DFT results

Crystal  Symmetry  System  Theory  Remark  Result
carbon  Fd-3m, cubic  boron at a substitutional site, 1 in 54  GGA-PBEsol  doubtful  total spin magnetic moment of the cell 0.277 Bohr magnetons; largest on-site spin moment 0.018 Bohr magnetons
Cd2Zn2S3Te  Pmm2  neutral Zn vacancy (next to 2 S and 2 Te), 32-atom cell  PBE+D3(BJ)  doubtful: the moment doesn't fit the electron count, so bands are partly filled on this k-mesh  total spin magnetic moment of the cell 0.666 Bohr magnetons; largest on-site spin moment 0.178 Bohr magnetons
hafnium germanate  I4<sub>1</sub>/a, tetragonal  scandium substitutional on hafnium, 1 in 4  GGA-PBE  doubtful  total spin magnetic moment of the cell 1 Bohr magnetons
YSi<sub>2</sub>TaO<sub>8</sub>  I-4m2, tetragonal  neutral vacant silicon site (site 1 of 2), 36-atom cell  GGA-PBEsol  -  total spin magnetic moment of the cell 4 Bohr magnetons; largest on-site spin moment 0.602 Bohr magnetons
Rh<sub>2</sub>MnO<sub>4</sub>  Fd-3m, cubic  neutral vacant oxygen site, 28-atom cell  GGA-PBEsol  -  total spin magnetic moment of the cell 0.000 Bohr magnetons; largest on-site spin moment 4.284 Bohr magnetons
CaSrF<sub>4</sub>  P4/mmm, tetragonal  yttrium substitutional on calcium, 1 in 4  GGA-PBE  -  total spin magnetic moment of the cell 0.926 Bohr magnetons; largest on-site spin moment 0.182 Bohr magnetons
LiMgVO4  Cmcm  neutral V vacancy, 28-atom cell  PBEsol+U  doubtful  total spin magnetic moment of the cell 5 Bohr magnetons
rutile GeO2  P42/mnm  P substituting for O, 1 in 16  BLYP  -  total spin magnetic moment of the cell 0.969 Bohr magnetons; largest on-site spin moment 0.400 Bohr magnetons